Relaxed structures from a DFT study of Hf(N(CH3)2)2(NH2)Cp adsorbed on Hf/N-terminated HfN(100)

They can include metastable forms and reference structures, such as a clean host or a free molecule. Learned potentials proposed many of the starting structures, and made any amorphous part.

A slab (C9H19Hf61N63), relaxed in rev-vdW-DF2 with the first 60 atoms held:
152
Lattice="13.205 0 0 -6.2141 11.6514 0 0 0 25" pbc="T T F"
N 0.01 0 6
Hf 8.166 0.388 6
N 3.117 0.777 6
Hf 11.273 1.165 6
N 6.224 1.554 6
Hf 1.175 1.942 6
N 9.331 2.33 6
Hf 4.282 2.719 6
N -0.767 3.107 6
Hf 7.389 3.495 6
N 2.34 3.884 6
Hf 10.496 4.272 6
N 5.447 4.661 6
Hf 0.398 5.049 6
N 8.554 5.437 6
Hf 3.505 5.826 6
N -1.544 6.214 6
Hf 6.613 6.603 6
N 1.563 6.991 6
Hf -3.485 7.379 6
N 4.671 7.768 6
Hf -0.378 8.156 6
N 7.778 8.544 6
Hf 2.729 8.933 6
N -2.32 9.321 6
Hf 5.836 9.71 6
N 0.787 10.098 6
Hf -4.262 10.486 6
N 3.894 10.875 6
Hf -1.155 11.263 6
Hf 0.01 0 8.265
N 8.166 0.388 8.265
Hf 3.117 0.777 8.265
N 11.273 1.165 8.265
Hf 6.224 1.554 8.265
N 1.175 1.942 8.265
Hf 9.331 2.33 8.265
N 4.282 2.719 8.265
Hf -0.767 3.107 8.265
N 7.389 3.495 8.265
Hf 2.34 3.884 8.265
N 10.496 4.272 8.265
Hf 5.447 4.661 8.265
N 0.398 5.049 8.265
Hf 8.554 5.437 8.265
N 3.505 5.826 8.265
Hf -1.544 6.214 8.265
N 6.613 6.603 8.265
Hf 1.563 6.991 8.265
N -3.485 7.379 8.265
Hf 4.671 7.768 8.265
N -0.378 8.156 8.265
Hf 7.778 8.544 8.265
N 2.729 8.933 8.265
Hf -2.32 9.321 8.265
N 5.836 9.71 8.265
Hf 0.787 10.098 8.265
N -4.262 10.486 8.265
Hf 3.894 10.875 8.265
N -1.155 11.263 8.265
Hf 8.152 0.394 10.528
Hf 11.271 1.161 10.526
Hf 1.203 1.95 10.531
Hf 7.36 3.483 10.526
Hf 10.489 4.276 10.525
Hf 0.412 5.043 10.525
Hf 3.51 5.799 10.527
Hf 6.598 6.583 10.528
Hf -3.488 7.382 10.526
Hf -0.383 8.157 10.53
Hf 2.73 8.931 10.532
Hf 5.834 9.71 10.525
Hf -4.251 10.51 10.531
Hf -1.161 11.294 10.532
N 0.016 0.009 10.566
N 3.118 0.78 10.565
N 6.225 1.552 10.575
N 9.321 2.332 10.565
N -0.762 3.106 10.567
N 2.346 3.881 10.592
N 5.446 4.659 10.558
N 8.543 5.431 10.562
N -1.54 6.211 10.561
N 1.567 6.987 10.57
N 4.667 7.759 10.565
N 7.776 8.546 10.571
N -2.32 9.334 10.564
N 0.779 10.103 10.568
N 3.887 10.875 10.563
Hf 4.277 2.722 10.674
Hf 9.347 2.328 12.704
Hf -0.797 3.107 12.704
Hf 8.567 5.444 12.706
Hf -1.559 6.219 12.708
Hf 1.556 6.999 12.722
Hf 4.666 7.783 12.712
Hf 7.777 8.546 12.709
Hf -2.321 9.307 12.709
Hf 0.794 10.079 12.708
Hf 3.895 10.872 12.714
Hf 6.98 11.648 12.71
N 8.179 0.377 12.832
N 1.133 1.941 12.802
N 7.414 3.5 12.796
N 0.358 5.061 12.793
N 3.494 5.863 12.788
N 6.623 6.622 12.819
N -4.274 10.475 12.829
N -1.15 11.241 12.808
Hf 3.096 0.768 12.872
N 11.269 1.163 12.86
Hf 6.257 1.534 12.876
N 4.288 2.72 12.892
Hf 2.302 3.921 12.871
N 10.489 4.273 12.862
Hf 5.458 4.684 12.854
N -3.494 7.384 12.861
N -0.384 8.155 12.867
N 2.728 8.931 12.863
N 5.837 9.709 12.857
Hf 4.219 2.813 15.029
H 1.123 3.322 15.012
H 0.802 5.93 15.11
N 3.147 0.725 15.191
N 6.1 1.654 15.156
N 5.575 4.659 15.165
H 7.538 3.822 15.289
H 3.925 5.995 15.325
H 5.546 6.785 15.329
H -1.378 11.07 15.286
H 1.141 1.446 15.373
H -4.9 11.317 15.443
C 1.87 3.986 15.479
H 7.461 5.582 15.517
H 6.056 0.738 15.609
H 6.894 2.134 15.587
H -2.938 10.286 15.593
C 1.78 0.633 15.735
C 6.931 4.625 15.727
C 1.508 5.364 15.723
C 4.96 5.898 15.671
C -2.355 11.221 15.76
C 2.622 3.572 16.677
H 1.772 0.657 16.845
H 6.919 4.513 16.831
H 4.955 5.928 16.776
C 2.042 5.779 16.947
H -2.222 11.313 16.858
H 2.664 2.546 17.062
H 1.967 6.783 17.365
C 2.71 4.693 17.537
H 3.21 4.7 18.505

A slab (C9H19Hf61N63), relaxed in rev-vdW-DF2 with the first 60 atoms held:
152
Lattice="13.205 0 0 -6.2141 11.6514 0 0 0 25" pbc="T T F"
N 0.01 0 6
Hf 8.166 0.388 6
N 3.117 0.777 6
Hf 11.273 1.165 6
N 6.224 1.554 6
Hf 1.175 1.942 6
N 9.331 2.33 6
Hf 4.282 2.719 6
N -0.767 3.107 6
Hf 7.389 3.495 6
N 2.34 3.884 6
Hf 10.496 4.272 6
N 5.447 4.661 6
Hf 0.398 5.049 6
N 8.554 5.437 6
Hf 3.505 5.826 6
N -1.544 6.214 6
Hf 6.613 6.603 6
N 1.563 6.991 6
Hf -3.485 7.379 6
N 4.671 7.768 6
Hf -0.378 8.156 6
N 7.778 8.544 6
Hf 2.729 8.933 6
N -2.32 9.321 6
Hf 5.836 9.71 6
N 0.787 10.098 6
Hf -4.262 10.486 6
N 3.894 10.875 6
Hf -1.155 11.263 6
Hf 0.01 0 8.265
N 8.166 0.388 8.265
Hf 3.117 0.777 8.265
N 11.273 1.165 8.265
Hf 6.224 1.554 8.265
N 1.175 1.942 8.265
Hf 9.331 2.33 8.265
N 4.282 2.719 8.265
Hf -0.767 3.107 8.265
N 7.389 3.495 8.265
Hf 2.34 3.884 8.265
N 10.496 4.272 8.265
Hf 5.447 4.661 8.265
N 0.398 5.049 8.265
Hf 8.554 5.437 8.265
N 3.505 5.826 8.265
Hf -1.544 6.214 8.265
N 6.613 6.603 8.265
Hf 1.563 6.991 8.265
N -3.485 7.379 8.265
Hf 4.671 7.768 8.265
N -0.378 8.156 8.265
Hf 7.778 8.544 8.265
N 2.729 8.933 8.265
Hf -2.32 9.321 8.265
N 5.836 9.71 8.265
Hf 0.787 10.098 8.265
N -4.262 10.486 8.265
Hf 3.894 10.875 8.265
N -1.155 11.263 8.265
Hf 8.167 0.387 10.523
Hf 11.282 1.179 10.531
Hf 1.166 1.966 10.529
Hf 4.263 2.726 10.523
Hf 7.389 3.492 10.528
Hf 10.522 4.275 10.529
Hf 3.472 5.822 10.53
Hf 6.608 6.604 10.528
Hf -3.47 7.365 10.523
Hf -0.366 8.124 10.53
Hf 2.718 8.915 10.529
Hf 5.834 9.71 10.523
Hf -4.265 10.484 10.528
Hf -1.152 11.26 10.528
N 0.012 0.007 10.57
N 3.111 0.777 10.558
N 6.216 1.556 10.564
N 9.336 2.336 10.57
N -0.76 3.119 10.621
N 2.34 3.883 10.564
N 5.435 4.661 10.564
Hf 0.398 5.048 10.635
N 8.558 5.432 10.558
N -1.544 6.213 10.564
N 1.562 6.989 10.582
N 4.661 7.76 10.565
N 7.784 8.539 10.564
N -2.314 9.311 10.564
N 0.785 10.086 10.565
N 3.892 10.872 10.57
Hf 3.12 0.769 12.704
Hf 6.227 1.547 12.709
Hf 9.311 2.319 12.72
Hf 5.458 4.66 12.704
Hf 8.547 5.437 12.705
Hf 4.685 7.777 12.707
Hf 7.771 8.543 12.71
Hf -2.326 9.33 12.704
Hf 0.788 10.115 12.707
Hf 3.896 10.878 12.715
Hf 7.001 11.628 12.72
N 1.183 1.9 12.785
N 4.298 2.713 12.795
Hf 2.34 3.865 12.849
N 10.456 4.259 12.784
N 3.515 5.828 12.808
Hf -1.56 6.204 12.849
N -3.497 7.39 12.796
N -0.381 8.166 12.809
N 2.731 8.937 12.825
N 8.165 0.382 12.859
N 11.265 1.151 12.866
Hf -0.793 3.062 12.867
N 7.386 3.492 12.861
N 6.61 6.603 12.864
Hf 1.564 6.994 12.906
N 5.83 9.706 12.859
N -4.263 10.481 12.861
N -1.153 11.261 12.864
N 0.397 5.047 12.97
H 3.497 1.966 15.058
N 2.495 3.85 15.109
N -1.649 6.325 15.109
H 9.422 6.307 15.052
N 1.437 6.79 15.148
H 1.697 1.883 15.232
H 10.208 4.686 15.234
H 4.612 4 15.328
Hf 0.279 4.848 15.329
H 3.754 5.559 15.284
H -0.748 8.249 15.288
H -2.527 8.257 15.334
C 2.598 2.439 15.524
C -2.939 5.743 15.523
C 3.678 4.527 15.646
H 2.338 6.725 15.632
H 0.947 7.551 15.627
C -1.619 7.687 15.649
H 2.748 2.318 16.612
H 10.083 5.822 16.61
H 3.699 4.532 16.755
H -1.622 7.705 16.758
H 0.153 2.005 16.876
H 11.051 3.37 16.875
C 0.04 3.051 17.142
C -1.182 3.775 17.142
C 1.055 3.923 17.608
C -0.907 5.084 17.608
H 2.098 3.676 17.77
H -1.624 5.88 17.77
C 0.48 5.188 17.864
H 0.999 6.066 18.244

A slab (C9H19Hf61N63), relaxed in rev-vdW-DF2 with the first 60 atoms held:
152
Lattice="13.205 0 0 -6.2141 11.6514 0 0 0 25" pbc="T T F"
N 0.01 0 6
Hf 8.166 0.388 6
N 3.117 0.777 6
Hf 11.273 1.165 6
N 6.224 1.554 6
Hf 1.175 1.942 6
N 9.331 2.33 6
Hf 4.282 2.719 6
N -0.767 3.107 6
Hf 7.389 3.495 6
N 2.34 3.884 6
Hf 10.496 4.272 6
N 5.447 4.661 6
Hf 0.398 5.049 6
N 8.554 5.437 6
Hf 3.505 5.826 6
N -1.544 6.214 6
Hf 6.613 6.603 6
N 1.563 6.991 6
Hf -3.485 7.379 6
N 4.671 7.768 6
Hf -0.378 8.156 6
N 7.778 8.544 6
Hf 2.729 8.933 6
N -2.32 9.321 6
Hf 5.836 9.71 6
N 0.787 10.098 6
Hf -4.262 10.486 6
N 3.894 10.875 6
Hf -1.155 11.263 6
Hf 0.01 0 8.265
N 8.166 0.388 8.265
Hf 3.117 0.777 8.265
N 11.273 1.165 8.265
Hf 6.224 1.554 8.265
N 1.175 1.942 8.265
Hf 9.331 2.33 8.265
N 4.282 2.719 8.265
Hf -0.767 3.107 8.265
N 7.389 3.495 8.265
Hf 2.34 3.884 8.265
N 10.496 4.272 8.265
Hf 5.447 4.661 8.265
N 0.398 5.049 8.265
Hf 8.554 5.437 8.265
N 3.505 5.826 8.265
Hf -1.544 6.214 8.265
N 6.613 6.603 8.265
Hf 1.563 6.991 8.265
N -3.485 7.379 8.265
Hf 4.671 7.768 8.265
N -0.378 8.156 8.265
Hf 7.778 8.544 8.265
N 2.729 8.933 8.265
Hf -2.32 9.321 8.265
N 5.836 9.71 8.265
Hf 0.787 10.098 8.265
N -4.262 10.486 8.265
Hf 3.894 10.875 8.265
N -1.155 11.263 8.265
Hf 8.168 0.389 10.53
Hf 11.29 1.154 10.529
Hf 1.18 1.908 10.538
Hf 4.274 2.697 10.515
Hf 7.395 3.489 10.522
Hf 10.499 4.269 10.529
Hf 0.399 5.048 10.53
Hf 3.501 5.826 10.525
Hf 6.629 6.62 10.519
Hf -3.487 7.406 10.532
Hf -0.39 8.161 10.534
N 7.781 8.547 10.547
Hf 2.728 8.93 10.526
Hf 5.869 9.719 10.53
Hf -1.179 11.253 10.529
N 0.006 0.002 10.576
N 3.118 0.775 10.57
N 6.219 1.546 10.555
N 9.341 2.325 10.564
N -0.758 3.098 10.568
N 2.339 3.87 10.559
N 5.448 4.66 10.573
N 8.56 5.442 10.563
N -1.549 6.218 10.58
N 1.559 6.992 10.558
N 4.679 7.773 10.563
N -2.329 9.328 10.621
N 0.78 10.099 10.572
Hf -4.263 10.489 10.645
N 3.905 10.87 10.566
Hf 6.244 1.551 12.707
Hf 9.327 2.329 12.712
Hf -0.772 3.115 12.71
Hf 2.34 3.9 12.7
Hf 5.454 4.661 12.707
Hf 8.564 5.423 12.706
Hf -1.535 6.201 12.73
Hf 1.564 6.988 12.713
Hf 4.656 7.758 12.701
Hf 0.806 10.092 12.718
Hf 3.881 10.871 12.707
N 11.265 1.167 12.829
N 1.177 1.956 12.826
N 4.3 2.741 12.781
N 6.608 6.586 12.81
N -3.474 7.342 12.817
Hf 7.776 8.515 12.83
N 5.821 9.695 12.802
N -1.116 11.269 12.772
N 8.17 0.384 12.867
Hf 3.148 0.797 12.859
N 7.39 3.498 12.851
N 10.5 4.264 12.859
N 0.402 5.044 12.867
N 3.513 5.819 12.854
N -0.37 8.15 12.868
N 2.734 8.926 12.863
Hf -2.288 9.304 12.863
Hf -6.208 11.643 12.898
N -4.258 10.505 12.982
H 5.394 1.637 15.044
N 7.849 8.576 15.027
N 3.354 1.001 15.096
H 2.063 2.706 15.145
H 5.699 9.788 15.245
H -1.074 11.503 15.204
N 6.948 11.522 15.178
Hf -4.144 10.459 15.322
H 0.559 1.896 15.355
H 8.434 7.798 15.351
C 4.751 0.831 15.504
H 3.776 3.049 15.486
H 6.971 8.478 15.545
C 2.964 2.31 15.639
H 4.876 11.318 15.601
H 12.041 1.604 15.677
C 5.825 10.753 15.744
C -0.141 1.196 15.812
H 4.904 0.968 16.591
H 2.752 2.281 16.728
H -2.804 7.884 16.797
H 5.935 10.596 16.835
H 0.055 1.161 16.902
H -1.315 10.107 16.862
C -3.15 8.867 17.109
C -2.366 10.05 17.123
C -4.442 9.195 17.585
C -3.187 11.106 17.594
H 7.927 8.508 17.693
H 3.326 0.484 17.761
C -4.479 10.583 17.855
H -5.325 11.137 18.255
